{"compound": "Sc2Ge2Te7", "space_group": "C2/m", "method": "r2SCAN meta-GGA", "mean distance from the Te site to its first shell of neighbours [Å]": 2.628}